First-principles data

r²SCAN + T-matrix and Boltzmann transport predicts that Mo on C's site in 3C-SiC in F-43m (charge +2, Mo relaxed off the site, no free-carrier scattering, 1e20 defects/cm³) (remark: this method missed its lab check on dopants that give free carriers; the defect's scattering is probably a little low; may not be converged in the phonon mesh) has a phonon thermal conductivity at 200 K of 211 W/(m K), a phonon thermal conductivity at 400 K of 133 W/(m K) and a phonon thermal conductivity at 600 K of 100 W/(m K).